Computed values

We ran r2SCAN+rVV10 on Cs4H6Os [Im-3m, cubic] and found that its states at Fermi level with spin-orbit coupling is 0.42 per eV per atom.
We ran r2SCAN meta-GGA on CuRuScZn [Pmmm, orthorhombic] and found that its field gradient Vzz (Zn) is -3.60 ×10²¹ V/m², its field gradient's asymmetry (Zn) is 0.87, its quadrupole coupling size (Zn) is 10.6 MHz and its highest NQR line (Zn) is 2.87 MHz.
When BLaRh2 [P6222, hexagonal] is calculated with r2SCAN meta-GGA, the volume is 17 Å³/atom.
We ran r2SCAN meta-GGA on Ag3Al8Ba3 [Immm, orthorhombic] and found that its interband ε2 (0.5 eV) is 61, its interband ε2 (0.75 eV) is 39, its interband ε2 (1 eV) is 25, its interband ε2 (1.25 eV) is 25, its interband ε2 (1.5 eV) is 24 and its interband ε2 (2 eV) is 23.